Calculated properties

HSE12 gives the (100) face of SrLaGaO<sub>4</sub> in I4mm (d<sub>slab</sub> = 7.7 Å) a theoretical VBM–CBM gap of 4.48 eV. r²SCAN+rVV10 predicts that BaSrCuAsO in Pm has a conduction-band effective mass of 0.98 mₑ.